Simulation summary

Formula; Case; Functional; Remark; Total electron-impact ionization cross section at 200 eV [Å²]; Total electron-impact ionization cross section at 500 eV [Å²]; Total electron-impact ionization cross section at 1000 eV [Å²]
gaseous AuF2; name: gold difluoride; binary-encounter-Bethe (BEB) theory on G0W0 levels//ωB97X-D3(BJ); not checked against measurements; 7.12; 4.61; 2.91
gaseous MnO3Cl; name: chlorotrioxomanganese; binary-encounter-Bethe (BEB) theory on G0W0 levels//ωB97X-D3(BJ); not checked against measurements; 9.12; 5.79; 3.63
gaseous LaF3; name: lanthanum trifluoride; binary-encounter-Bethe (BEB) theory on G0W0 levels//ωB97X-D3(BJ); not checked against measurements; 7.74; 4.98; 3.13
gaseous HfF2Cl2; name: dichlorodifluorohafnium; binary-encounter-Bethe (BEB) theory on G0W0 levels//ωB97X-D3(BJ); not checked against measurements; 10.0; 6.11; 3.77
gaseous Co(NMe2); name: (dimethylamido)cobalt; binary-encounter-Bethe (BEB) theory on Hartree-Fock orbitals with an ωB97M-V threshold; "not checked against measurements; its ionization threshold is unsure; a ground state's spin is unsure; spin-contaminated"; 10.0; 6.28; 3.94